Simulation summary

In-Ga-Zn oxide (amorphous, 3:2:1 metal atomic ratio), In atom (bonded to 6 O at 2.15 to 2.29 Å), defect-free, quenched sample 7 by HSE06 on r²SCAN geometries (remark: such values missed their lab check, which had only other elements; a learned potential made the glass) => quadrupole coupling C_Q of ¹¹⁵In -75 MHz
amorphous InZnO_x (In/Zn = 5/1), In atom (bonded to 5 O; 3.78 Å from the defect) at an O vacancy holding one H (charge -1; as H on metal; the missing O was bonded to 4 In; nearest metals In at 1.7 Å, In at 2.4 Å, In at 2.4 Å, In at 2.8 Å and Zn at 3.4 Å) by HSE06 on r²SCAN geometries (remark: such values missed their lab check, which had only other elements; a learned potential made the glass; metals trap two of the electrons, and in HSE06 such forms are almost never as stable as charge +1) => quadrupole coupling C_Q of ¹¹⁵In -351 MHz